Calculated properties

* reaction [CH3][N]1[SiH]2[N]([CH3])[C]12[CH3]* → cyclo[C(CH3)(NCH3)N(CH3)SiH]* on Ir(111): rev-vdW-DF2 (remark: this method missed its lab check; it probably has a faster way to split; further bonds break past the saddle; the top lies below the separated reactants or products) E_TS relative to the gas-phase reactant -3.62 eV
* antiparallel bilayer HfSe2 with AbC AcB stacking, biaxial strain of +4%, stacking sequence read from the bottom up, capital letters denote anions: rev-vdW-DF2 (remark: not checked against measurements) E_VBM − E_vac (top side) -5.962 eV, CB edge position vs. top vacuum level -5.088 eV
* freestanding HfO2 membrane with (111) faces and 5 cation layers, derived from the polar oIII polymorph (Pca2_1), polar axis c, in-plane lattice relaxed, with areas as cut, with 1 × (OH⁻ added on the positive face and H⁺ added on the negative face) per 45 Å² cell: r2SCAN+rVV10 (remark: not checked against measurements) average cation–OH bond length for 2-fold coordinated OH on the negative polar surface 2.17 Å, mean Bader charge on OH bonded to 2 cations at the negative polar face -0.70 e
* am-SiO2 with a surface concentration of 4.1 Si-CH3 moieties per nm², N atom (in a molecule with no bond to the surface; bonded to H, N and C; donating an H bond to O) of intact adsorbed benzotriazole, θ = 0.69 nm⁻²: PBEsol ΔSCF on r2SCAN+rVV10 geometries (remark: not checked against measurements; one small patch, and a learned potential made the glass) core-level N 1s binding-energy shift (relative to N bonded to H, C and N in gaseous benzotriazole) -1.54 eV
* L12 TaRh3, relaxed using the r2SCAN functional: HSE06 v_F (Fermi-surface average) 7.77 ×10⁵ m/s
* NH2 adsorbed on the clean β-Ga2O3(010) surface, undissociated, 0.73 molecules/nm²: r2SCAN+rVV10 (remark: the gap nearly closes, so it's sensitive to the cell and method; the surface is metastable, as it has a lower form) Q_Bader(adsorbate), net -0.46 e, E_vac(after adsorption) − E_vac(before adsorption) -0.30 eV, absolute Hirshfeld spin moment of the adsorbate 0.00 Bohr magnetons
* platinum (Pt) (space group Fm-3m, no. 225), {100}-microfaceted close-packed step (A step) on the (111) surface, unreconstructed, monatomic step, from vicinal (557), terrace width 13.6 Å: RPBE on rescaled PBEsol geometries (remark: the same calculation in r2SCAN+rVV10 missed its lab check) E_step per period along the step 250 meV, step energy per unit length 88.6 meV/Å
* oxidation of the Ge–H bond in the SiGe cluster model GeH2(SiH3)–H by H2O2 in aqueous solution, oxidation in a single elementary step, 1 molar etchant, 3 more waters included explicitly: r2SCAN-D4/SMD//B3LYP-D4 (remark: this method missed its lab check) ΔG(separated reactants → reactant complex) at 25 °C 28.3 kJ/mol, activation free energy ΔG‡ with respect to the isolated reactants for Ge–H/O–O cleavage and Ge–O/H–O formation with 4 H transferred at 25 °C 92.1 kJ/mol, product-complex free energy at 25 °C, referenced to the free reactants -335.2 kJ/mol
* diamond cubic Si (space group Fd-3m), S on Si's site next to a vacancy of Si, charge +1, spin 1/2, about Cs symmetry, nucleus: Si with 3 Si at 2.36 to 2.48 Å, 3.66 Å from the atom with the most spin, mean of 2 alike: PBEsol on HSE06 geometries N↑ − N↓ in the atom's Voronoi cell 0.035 electrons
* process e⁻ + Te(SiH3)Cl → TeCl + SiH3⁻ (dissociative attachment, gas phase): CCSD(T)//ωB97X-D3(BJ) (remark: not checked against measurements) reaction threshold energy from thermochemistry at 0 K 1.11 eV
* glassy InGaZnO4, In atom (bonded to 5 O at 2.05 to 2.18 Å), quenched structure 5, no defects: HSE06 on r2SCAN geometries (remark: such values missed their lab check, which had only other elements; a learned potential made the glass) ¹¹⁵In NQCC (C_Q) -107 MHz
* molybdenum (321) surface with adsorbed C6H6, 1.67 nm² surface supercell: rev-vdW-DF2 eΦ at an adsorbate coverage of 2.4 per nm² 3.54 eV, q_Bader per adsorbate (average, 2.4 nm⁻²) -1.07 e
* amorphous In-Ga-Zn oxide (In:Ga:Zn = 2:3:1), Ga atom (bonded to 4 O; 3.46 Å from the defect) at an O vacancy (charge +2; the missing O was bonded to 1 In, 1 Ga and 1 Zn; nearest metals In at 2.8 Å, Zn at 2.9 Å, Ga at 3.1 Å, In at 3.3 Å and Ga at 3.5 Å): HSE06 on r2SCAN geometries (remark: such values missed their lab check; a learned potential made the glass; includes a lasting rearrangement of the glass) nuclear quadrupole coupling constant C_Q of ⁷¹Ga -11.0 MHz
* the gas-phase dissociative electron attachment e⁻ + ReO2Cl2 → ReOCl2⁻ + O: PBE0-D3(BJ)//ωB97X-D3(BJ) (remark: not checked against measurements) reaction threshold energy from thermochemistry at 0 K 3.78 eV
* zinc blende ZnO doped with 8.33% Ca on the cation sites, unstressed, disorder represented by a single Zn44Ca4O48 quasirandom cell: LDA (remark: not checked against measurements) a 4.536 Å
* RuTi (space group Pm-3m, no. 221), v_Ti migration, self-diffusion, X-rich limits taken at the pure elements or where vacancies form spontaneously, without other compounds of the system: r2SCAN (remark: this method missed its lab check; diffusion in real samples may be far faster) E_a for diffusion, equilibrium c_v, Ru-rich 4.79 eV, E_a for diffusion, equilibrium c_v, Ti-rich 6.49 eV
* Al0.75Sc0.25N in the NaCl (B1) structure containing 12.5% indium on the metal sites, unstressed, disorder represented by a single Al30Sc12In6N48 quasirandom cell: r2SCAN+rVV10 average volume per cation 19.29 Å3
* polar orthorhombic (Pca21) Hf0.25Zr0.75O2 with Ce on 6.25% of the cation sites, stress-free, one SQS (Zr23Hf7Ce2O64), homogeneous switching, polar layers become spacers and spacers become polar: r2SCAN (remark: not checked against measurements) energy difference between the reversed and initial states at fixed dopant positions -1.2 meV per formula unit, half of the polarisation reversal 2P_s along the c-axis 49.3 μC/cm²
* GaN (space group F-43m), Al on Ga's site at the intrinsic stacking fault on (111), charge 0: HSE06 on r2SCAN geometries (remark: not checked against measurements) E_seg at the site nearest the fault plane, negative for binding -0.015 eV
* the gas-phase dissociative ionization e⁻ + CH3C≡CH → C2H⁺ + CH3 + 2 e⁻, parent molecule: propyne: ωB97M-V//ωB97X-D3(BJ) reaction threshold energy from thermochemistry at 0 K 17.01 eV
* clean Ru(0001), reaction Hf(NMe2)4 → Hf(NMe2)3* + NMe2* (Hf(NMe2)4 = tetrakis(dimethylamido)hafnium), surface cell area 1.01 nm², p = 10 Pa: transition-state theory on rev-vdW-DF2//r2SCAN+rVV10 (remark: this method missed its lab check on sticking probabilities; crowded by its periodic images; the product can fall back, so it assumes a further step that takes 1 s; with estimated vibrations) lg(r_net / s⁻¹) per site, competing pathways excluded, T = 150 °C 1.1, lg(r_net / s⁻¹) per site, competing pathways excluded, T = 250 °C 0.8, lg(r_net / s⁻¹) per site, competing pathways excluded, T = 350 °C 0.7, lg(r_net / s⁻¹) per site, competing pathways excluded, T = 450 °C 0.6
* gaseous AlMe2(tBu), name: (tert-butyl)dimethylaluminium: binary-encounter-Bethe (BEB) theory on Hartree-Fock orbitals with an ωB97M-V threshold (remark: not checked against measurements) total electron ionization cross section at 10 eV 0.297 Å², total electron ionization cross section at 12 eV 0.856 Å², total electron ionization cross section at 15 eV 2.54 Å², total electron ionization cross section at 20 eV 7.24 Å², total electron ionization cross section at 30 eV 13.8 Å², total electron ionization cross section at 50 eV 19.1 Å²
* gaseous AsBr2⁻, singlet, anion of: arsenic dibromide: ωB97M-V//ωB97X-D3(BJ) (remark: a ground state's spin is unsure) singlet–triplet electronic energy gap (E_T − E_S) 0.09 eV
* fluorinated wurtzite ZnO(10-10), with 11.9 F per nm², C atom (in CHO2; bonded to H and 2 O) of reacted HCOOH (split into CHO2 (on Zn) and H (on O)), coverage 0.75 per nm²: PBEsol ΔSCF on r2SCAN+rVV10 geometries (remark: its lab check passed, but had no case like this; the surface is metastable, as it has a lower form; other products may be lower; less sure, as electrons probably drifted into a level that the hole pulls down) C 1s XPS binding energy referred to the vacuum level of the surface before adsorption and calibrated to a single measured peak 294.89 eV
* one added water molecule (whole or as two hydroxyls) in amorphous In-Ga oxide (In:Ga = 1:2), Fermi level at the conduction band minimum, against water vapour: HSE06 (relaxed in HSE06) (remark: a learned potential made the glass; not checked against measurements, and a related check on crystals missed; without dispersion) standard deviation over sites beside voids of the formation energy (charge 0, as two hydroxyls) 0.47 eV, standard deviation over sites beside voids of the formation energy (charge 0, as a whole molecule) 0.33 eV
* Li2PtIn (space group F-43m, no. 216): r2SCAN + spin-orbit coupling (remark: not checked against measurements) Sharvin conductance per unit area through the (001) plane 0.793 ×10¹⁵ S/m², Sharvin conductance per unit area through the (110) plane 0.760 ×10¹⁵ S/m², Sharvin conductance per unit area through the (111) plane 0.769 ×10¹⁵ S/m², ballistic conductance per area, mean over all planes 0.773 ×10¹⁵ S/m²
* polar orthorhombic (Pca21) HfO2 with La on 6.25% of the cation sites and compensating vacancies on 1.56% of the O sites, (111) film at +2% biaxial strain, one quasi-random Hf30La2O63 cell, single domain, axis 1 the long one and 3 along the polarization as counted from fluorite: r2SCAN (remark: not checked against measurements) stiffness coefficient C44 80 GPa, stiffness coefficient C55 47 GPa, stiffness coefficient C66 94 GPa
* gaseous Co(allyl)(CO), name: (allyl)(carbonyl)cobalt: ωB97M-V//ωB97X-D3(BJ) multiplicity of the most stable spin state 3
* bare Cu(111), reaction Ru(EtCp)(dmpd) → Ru(dmpd)* + EtCp* (Ru(EtCp)(dmpd) = (2,4-dimethylpentadienyl)(ethylcyclopentadienyl)ruthenium), 0.88 nm² cell, gas at 10 Pa: transition-state theory on r2SCAN+rVV10 (remark: this method missed its lab check on sticking probabilities; crowded by its periodic images; the product can fall back, so it assumes a further step that takes 1 s; the saddle covers only part of the step; with estimated vibrations) lg(r_net / s⁻¹) per site, competing pathways excluded, T = 150 °C -3.1, lg(r_net / s⁻¹) per site, competing pathways excluded, T = 250 °C -5.0, lg(r_net / s⁻¹) per site, competing pathways excluded, T = 350 °C -6.5, lg(r_net / s⁻¹) per site, competing pathways excluded, T = 450 °C -7.6
* titanium phosphide (TiP) (space group P63/mmc, no. 194): optB88-vdW//rev-vdW-DF2 (remark: not checked against measurements) Δ_fH at T = 298 K, harmonic, referenced to Ti(s) + black P -1.240 eV atom⁻¹
* reaction 2 Ni(Me-amd)2(g) + SiH4(g) → Ni2Si(s) + 2 HMe-amd(g) + 2 CH3NCCH2(g) + 2 CH2NH(g) + 2 H2(g), HMe-amd: N,N'-dimethylacetamidine, Me-amd: N,N'-dimethylacetamidinate: r2SCAN+rVV10//rev-vdW-DF2 (remark: this method missed its lab check, putting depositions too far uphill) ΔE_el for the reaction 1.87 eV, Gibbs free energy change at 200 °C for gaseous reactants and products each at 1 bar -2.11 eV, Gibbs free energy change at 300 °C for gaseous reactants and products each at 1 bar -2.87 eV, Gibbs free energy change at 400 °C for gaseous reactants and products each at 1 bar -3.62 eV
* gas-phase reaction Rh(acac)(C4H6) → Rh(C4H6) + acac, C4H6: butadiene, acac: acetylacetonato: CCSD(T)//PBE0-D3(BJ) (remark: not checked against measurements) bond dissociation enthalpy (BDE) at 298 K 445.1 kJ/mol